crystal & symmetry & method & result & measured \\
\hline
Cu2IO6 & P42/mnm & r²SCAN & mass per unit volume 6.16 g cm⁻³; energy relative to competing phases 20 meV atom⁻¹; cohesive energy (E$_{coh}$) 3.34 eV per atom; N(E$_{F}$) 0.25 per eV per atom & - \\
tetragonal Rb$_{2}$SnTe$_{5}$ & I4/mcm & r²SCAN & mass per unit volume 5.05 g cm⁻³; energy relative to competing phases -17 meV atom⁻¹; cohesive energy (E$_{coh}$) 2.67 eV per atom & Rb2SnTe5 (tetragonal): density = 5.31 g/cm³ (X-ray density) \\
monoclinic Te$_{6}$ICl$_{2}$ & Cm & r²SCAN+rVV10 & mass per unit volume 5.25 g cm⁻³; energy relative to competing phases 24 meV atom⁻¹; cohesive energy (E$_{coh}$) 2.35 eV per atom & - \\
TiVMo2O6 & R3 & r²SCAN+U+rVV10 & mass per unit volume 5.79 g cm⁻³ & - \\
monoclinic Li$_{2}$FeSiO$_{4}$ & P2/c & r²SCAN+U & mass per unit volume 4.09 g cm⁻³; energy relative to competing phases 135 meV atom⁻¹ & - \\
(H3O)2LiAlF6 & P-3m1 & r²SCAN+rVV10 & mass per unit volume 1.62 g cm⁻³; energy relative to competing phases 41 meV atom⁻¹; cohesive energy (E$_{coh}$) 4.09 eV per atom & - \\
monoclinic Tm$_{3}$O$_{3}$ICl$_{2}$ & C2/m & GGA-PBE & mass per unit volume 5.93 g cm⁻³; energy relative to competing phases 35 meV atom⁻¹ & - \\
Rb4Ni3F12 & P2/m & r²SCAN+U & mass per unit volume 4.11 g cm⁻³; energy relative to competing phases 30 meV atom⁻¹ & - \\
tetragonal MoReAl$_{2}$ & P4mm & GGA-PBE & mass per unit volume 9.38 g cm⁻³; energy relative to competing phases -3 meV atom⁻¹; cohesive energy (E$_{coh}$) 5.55 eV per atom; N(E$_{F}$) 0.26 per eV per atom & - \\
Gd2OsIr3 & R-3m & r²SCAN & mass per unit volume 16.52 g cm⁻³; energy relative to competing phases 8 meV atom⁻¹; cohesive energy (E$_{coh}$) 6.93 eV per atom; N(E$_{F}$) 0.62 per eV per atom & - \\
orthorhombic Rb$_{2}$Pd$_{3}$Se$_{4}$ & Fmmm & r²SCAN+rVV10 & mass per unit volume 5.64 g cm⁻³; energy relative to competing phases -58 meV atom⁻¹; cohesive energy (E$_{coh}$) 3.67 eV per atom & - \\
Ni4UO8 & C2/m & r²SCAN+U & mass per unit volume 6.62 g cm⁻³; energy relative to competing phases 213 meV atom⁻¹ & - \\
tetragonal FeTiTaO$_{6}$ & P4$_{2}$nm & r²SCAN+U & mass per unit volume 6.44 g cm⁻³; energy relative to competing phases 14 meV atom⁻¹ & - \\
hexagonal BiTeBr & P6$_{3}$mc & r²SCAN+D4 & mass per unit volume 6.47 g cm⁻³; energy relative to competing phases -38 meV atom⁻¹ & BiTeBr (P3m1): density = 6.65 g/cm³ \\
cubic PtGeS & P2$_{1}$3 & GGA-PBE & mass per unit volume 9.49 g cm⁻³; energy relative to competing phases 14 meV atom⁻¹; cohesive energy (E$_{coh}$) 4.69 eV per atom & - \\
hexagonal LaAuGe & P6$_{3}$mc & r²SCAN & mass per unit volume 9.46 g cm⁻³; cohesive energy (E$_{coh}$) 4.72 eV per atom; N(E$_{F}$) 0.19 per eV per atom & - \\